HgCd2S3 (Cmc21), self-trapped hole by r2SCAN+rVV10 (remark: no self-trapped carrier was found) => self-trapping energy EST 0.00 eV
Ga5As3S3 (Pmm2, #25), self-trapped electron polaron by r2SCAN meta-GGA (remark: no self-trapped carrier was found) => self-trapping energy EST 0.00 eV
Ca2HfO4 (Pbam, #55), self-trapped hole (STH) by r2SCAN meta-GGA => self-trapping energy EST 0.45 eV, energy level above the valence band maximum 1.47 eV, lattice distortion energy 1.02 eV, migration barrier 0.15 eV
As2SO6 (P2_12_12, #18), self-trapped electron polaron by r2SCAN+rVV10 => self-trapping energy EST 1.25 eV, depth of the level below the bottom of the conduction band 3.77 eV, lattice distortion energy 2.52 eV